First-principles data

When a Ga atom (neighbours O at 1.88, 1.89, 1.92, 1.98 and 2.08 Å; nearest metal Zn at 2.87 Å) in InGaZnO4 (amorphous, quench rate = 3 K/ps) (no defects, quench #1) is calculated with LAK ΔSCF on r2SCAN geometries (remark: not checked against measurements; a learned potential made the glass), the Ga 2p binding energy relative to the average for gallium in the defect-free film is 0.04 eV.